La2MnFeSi4 (Amm2) was studied in r2SCAN, where its ρ × λ (worst axis) equals 104 ×10⁻¹⁶ Ω m².
Y7InSe5 (Cmcm) was studied in r2SCAN+rVV10, where its ρ × λ (worst axis) equals 48.9 ×10⁻¹⁶ Ω m².